Task: estimate the DFT (r2SCAN) result for Co2 S3 (Pbcn).
Answer: B0 148 GPa

Q: What does r²SCAN+rVV10 give for Ba1 Ir1 Sb2 (Cmcm)?
A: The B0 is 75 GPa.

Task: estimate the DFT (r2SCAN) result for P1 Ta1 Ti1 (Pnma).
Answer: B0 194 GPa

Q: What does DFT (r2SCAN) give for Co5 Ti1 (Cmmm)?
A: The B0 is 194 GPa.

Q: What does r²SCAN+rVV10 give for Sb1 Tm3 (P4₂/n)?
A: The B0 is 66 GPa.

Q: What does r²SCAN+U give for As2 Co1 O6 (P3̄1m)?
A: The B0 is 169 GPa.

Task: estimate the DFT (r2SCAN) result for FePdPt4P (P4/mmm).
Answer: B0 230 GPa

Task: estimate the DFT (r2SCAN) result for Co1 In1 Rh1 Sc1 (F4̄3m).
Answer: B0 132 GPa

Q: What does DFT (r2SCAN) give for Mg4 Mn1 Pd5 (P4/mmm)?
A: The B0 is 110 GPa.

Task: estimate the DFT (r2SCAN) result for Gd6Zn23 (Fm-3m).
Answer: B0 81 GPa

Q: What does DFT (r2SCAN) give for MgIn2S4 (Fd-3m)?
A: The B0 is 72 GPa.

Task: estimate the DFT (r2SCAN) result for ZrPt5Sb (P4/mmm).
Answer: B0 192 GPa

Task: estimate the DFT (r2SCAN) result for Co1 Pt2 Sc8 (C2/m).
Answer: B0 82 GPa

Q: What does DFT (r2SCAN) give for Ag6 F12 Si1 (R3̄)?
A: The B0 is 61 GPa.

Q: What does r²SCAN+rVV10 give for C₇H₉ClN₄O₂ (P1̄)?
A: The B0 is 14 GPa.

Q: What does r²SCAN+rVV10 give for ordered Ba₀.₅Sr₁.₅Ir (C2/m)?
A: The B0 is 24 GPa.